First-principles data

## AsBaCaF (P4/nmm, #129)
DFT (r2SCAN) results
mass density: 4.21 g/cm³
energy above the convex hull of competing phases: 71 meV atom⁻¹
cohesive energy per atom: 4.35 eV per atom